DFT results

r²SCAN run on MnInO3 (P63cm) finished: bulk modulus B_0 = 187 GPa
r²SCAN run on Ca₂CuSe₃ (#14) finished: magnetization M = 0.0 μ_B/atom
r2SCAN+rVV10 run on LiZnIn₃Bi₄ (#160) finished: G = 18 GPa, modulus of elasticity in tension = 46 GPa
r2SCAN+rVV10 run on MoP (#187) finished: ΔE_f = -0.7 eV/atom
r2SCAN+rVV10 run on GeSb₂Se₅ (#2) finished: ΔE_f = -0.3 eV/atom
r²SCAN run on AgPF6 (Fm-3m) finished: bulk modulus B_0 = 31 GPa
r²SCAN run on elpasolite Rb₂NaAlF₆ (#225) finished: magnetization M = 0.0 μ_B/atom
HSE run on Na2BaTc2O3(PO4)2 (R32) finished: magnetization M = 0.0 μ_B/atom
HSE run on CaBe3O4 (P-62c) finished: theoretical smallest direct band-gap energy E_g,dir = 5.48 eV, mass per unit volume = 2.80 g/cm3, decomposition energy ΔE_d (compound minus competing phases) = 69 meV per atom
the Wannier-Mott model (on r2SCAN's masses and permittivity) run on orthorhombic CaPbO₃ (remark: by the Wannier-Mott model) finished: theoretical exciton binding energy included in the optical gap = 0.15 eV
r2SCAN+rVV10 run on ZnSnWSe5 (P3) finished: mass per unit volume = 6.55 g/cm3, decomposition energy ΔE_d (compound minus competing phases) = 61 meV per atom, atomization energy per atom = 3.92 eV/atom, DOS at the Fermi level = 0.06 per eV per atom
r²SCAN run on Cu5GaO4 (P21/c) finished: magnetization M = 0.0 μ_B/atom
r2SCAN+DMFT at 600 K with a fixed double counting, paramagnetic run on YFe2GeSi (I4mm), double counting: fixed, bands: r2scan, kelvin: 600 finished: DMFT spectral gap in the paramagnetic state = 0.0 eV, largest long-lived local moment along one axis in paramagnetic DMFT = 1.23 Bohr magnetons, maximum root-mean-square z component of the instantaneous local moment in DMFT = 2.07 Bohr magnetons
r2SCAN+rVV10 run on LiMn₃V₂Te₆ (#162) (remark: the magnetic order is undecided) finished: largest atomic magnetic moment = 4.39 Bohr magnetons, μ_0M = 0.00 T, modulus of the electron spin polarization P(E_F) = 0.00 %, E(lowest non-FM order) − E(FM) = -45 meV per magnetic atom
r2SCAN+rVV10 run on FePdSnGeS4 (P21/c) finished: average volume per atom = 18 Å³ per atom
r2SCAN+rVV10 run on Hg₃Cd₄Te₆I₂ (#156) finished: mass per unit volume = 6.46 g/cm3, decomposition energy ΔE_d (compound minus competing phases) = 20 meV per atom, atomization energy per atom = 2.09 eV/atom
r2SCAN+rVV10 run on Nb₃InBi (#51) finished: average volume per atom = 21 Å³ per atom
r²SCAN run on Hf₃GeO₈ (#121) finished: magnetization M = 0.0 μ_B/atom
r²SCAN run on Ti3W (P21/m) finished: magnetization M = 0.0 μ_B/atom
HSE run on TiMoO₄F₂ (#6) finished: theoretical VBM–CBM gap = 3.6 eV
GGA-PBEsol run on Cu2AuSn (Pmmn), (100) surface finished: work function = 4.5 eV
r²SCAN run on Nb4Si3 (I4/mcm) finished: average volume per atom = 16 Å³ per atom
r2SCAN+U run on Mn₃W₂O₈ (#15) finished: G = 34 GPa, modulus of elasticity in tension = 93 GPa
r²SCAN run on ZrSnGe (#63) finished: average volume per atom = 22 Å³ per atom
r2SCAN+rVV10 run on Ga2SbAs (Pna21) finished: G = 40 GPa, modulus of elasticity in tension = 100 GPa
r2SCAN+U run on VB₂O₄ (#4) finished: magnetization M = 0.0 μ_B/atom
r²SCAN run on Cu₄ZnO₃ (#166) finished: magnetization M = 0.0 μ_B/atom
PBEsol+DMFT at 600 K with a fixed double counting, paramagnetic run on Ti₂Fe₃Al (#63), double counting: fixed, bands: pbesol, kelvin: 600 finished: DMFT spectral gap in the paramagnetic state = 0.0 eV, m*/m_DFT from DMFT = 2.30, DMFT Sommerfeld coefficient per mole of formula units = 68.3 mJ/(mol K²), largest long-lived local moment along one axis in paramagnetic DMFT = 0.91 Bohr magnetons, maximum root-mean-square z component of the instantaneous local moment in DMFT = 1.98 Bohr magnetons
r2SCAN+rVV10 run on Zn₂TiTe₄ (#6) finished: ΔE_f = -0.6 eV/atom
r²SCAN run on V3FeNi2Si3 (Amm2), (140) surface finished: surface energy = 2.4 J m-2
r²SCAN run on Ru₃Ge₂ (#166) finished: average volume per atom = 14 Å³ per atom
r²SCAN run on Mn₄GeSe₂ (#12) finished: G = 17 GPa, modulus of elasticity in tension = 42 GPa